Computed values

compound	space group	system	method	result
TaRuN2	P-6m2	-	PET-OMat-S (machine-learned potential)	lowest ω_opt(Γ) (< 0 if imaginary) -168.0 cm^-1
PbSrSn2O6	P4/mmm	-	DFT-PBE	lowest ω_opt(Γ) (< 0 if imaginary) -88.28 cm^-1
rhombohedral gallium(III) phosphide	R-3m, rhombohedral	+1.2% biaxial strain in the (0001) plane	DFT-PBEsol	lowest ω_opt(Γ) (< 0 if imaginary) 69.33 cm^-1
tetragonal ZrGeN2	P4/mmm, tetragonal	-	MACE-MPA-0 (machine-learned potential)	lowest ω_opt(Γ) (< 0 if imaginary) -313.3 cm^-1
rhombohedral ordered ZnS0.25Se0.25Te0.5	R3m, rhombohedral	-	MACE-MPA-0 (machine-learned potential)	lowest ω_opt(Γ) (< 0 if imaginary) 32.29 cm^-1
beta-lead(IV) oxide	P4_2/mnm, tetragonal	-	DFT (r2SCAN)	lowest ω_opt(Γ) (< 0 if imaginary) 43.70 cm^-1
cubic ordered CdTe0.75Se0.25	P-43m, cubic	+3% biaxial strain in the (111) plane, other dimensions held	PBE+D3(BJ)	lowest ω_opt(Γ) (< 0 if imaginary) 35.98 cm^-1
tungsten disulphide	-	free-standing 2D crystal, +1% uniaxial strain in its plane, at right angles to a shortest lattice vector	MACE-MPA-0+D3(BJ) (machine-learned potential)	lowest ω_opt(Γ) (< 0 if imaginary) 265.6 cm^-1
orthorhombic Ni6PtRu	Pmm2, orthorhombic	-	PET-OMat-S (machine-learned potential)	lowest ω_opt(Γ) (< 0 if imaginary) 110.5 cm^-1
OsFeNi6	C2/m	-	MACE-MPA-0 (machine-learned potential)	lowest ω_opt(Γ) (< 0 if imaginary) 117.1 cm^-1
cubic TiCuPt	F-43m, cubic	-	EAM (force field)	lowest ω_opt(Γ) (< 0 if imaginary) 161.3 cm^-1
rhombohedral PbSnSi6	R3m, rhombohedral	-	DFT-PBE	lowest ω_opt(Γ) (< 0 if imaginary) 48.40 cm^-1
cubic ZnAuNiPd	F-43m, cubic	-	PET-OMat-S (machine-learned potential)	lowest ω_opt(Γ) (< 0 if imaginary) 113.9 cm^-1
KYS2	R-3m	-3% biaxial strain in the (0001) plane	DFT-PBE	lowest ω_opt(Γ) (< 0 if imaginary) 103.0 cm^-1; average electronic part of the relative permittivity 4.894; orientationally averaged refractive index in the long-wavelength limit 2.212; birefringence (n_e − n_o) -0.272
ZrSSe	-	sheet	DFT (LDA)	lowest ω_opt(Γ) (< 0 if imaginary) 115.7 cm^-1
tetragonal Pd4Ba2PGe3	P4mm, tetragonal	-	PET-OMat-S (machine-learned potential)	lowest ω_opt(Γ) (< 0 if imaginary) 59.19 cm^-1